PBE+U predicts that CdCo₂Mg₂O₅ (space group P1) has a net magnetization of 0.00 μB per atom.
MGGAC gives tetragonal CHN (space group I4mm) (at 1 GPa) an average electron effective mass of 0.97 m0.
HSE06 predicts that ilmenite-type CuO₃V (space group R3̄) (+1.5% uniaxial strain along [0001]) has a computed smallest direct gap of 1.492 eV.
mBEEF gives CoMn₂Pd₃Pt₂ (space group Amm2) a net magnetization of 1.45 μB per atom.